Calculated properties

r²SCAN predicts that M-fergusonite SmTaO₄ has an energy offset between the first and second valence bands of 0.17 eV.